Computed values

Formula, Symmetry, Theory, Volume [Å³/atom]
V4SbTe3, "P6_3/mmc, No. 194", r2SCAN+rVV10, 22.0
Cu2MnTiO6, "P1, No. 1", r2SCAN+U, 9.8
Rh2ZrS5, "Cmcm, No. 63", r2SCAN+rVV10, 17.0
Y4InN5, "P3m1, No. 156", DFT (r2SCAN), 14.9